DFT results

[PET-OMAD-S (machine-learned potential)] Pb2SSe [Pmmn], at 1.5 GPa (remark: doubtful: it includes the strain energy of another functional's geometry): relative enthalpy ΔH vs. the P4/nmm polymorph = -0.250 meV per atom
[EAM (force field)] NiZr [P4/mmm], at a pressure of 7.5 GPa: relative enthalpy ΔH vs. the P4/nmm polymorph = -145.8 meV per atom